{"compound": "NiPdAu2", "space_group": "P4/mmm", "method": "r²SCAN", "Pd quadrupolar coupling magnitude [MHz]": 5.64, "highest NQR transition frequency for Pd [MHz]": 1.66}
{"compound": "Ca2(C2O4)Cl2·2H2O", "space_group": "C2/m", "method": "r²SCAN", "Cl quadrupolar coupling magnitude [MHz]": 3.90, "highest NQR transition frequency for Cl [MHz]": 2.19}
{"compound": "LaPt2CuGa2", "space_group": "Cmmm", "method": "r²SCAN", "Cu quadrupolar coupling magnitude [MHz]": 6.39, "highest NQR transition frequency for Cu [MHz]": 3.60, "EFG Vzz (Ga) [×10²¹ V/m²]": -6.59, "asymmetry parameter η of the Ga EFG tensor": 0.07, "Ga quadrupolar coupling magnitude [MHz]": 27.2, "highest NQR transition frequency for Ga [MHz]": 13.6}
{"compound": "ScAg3Al2", "space_group": "P63/mmc", "method": "r²SCAN", "Al quadrupolar coupling magnitude [MHz]": 8.16, "highest NQR transition frequency for Al [MHz]": 2.45}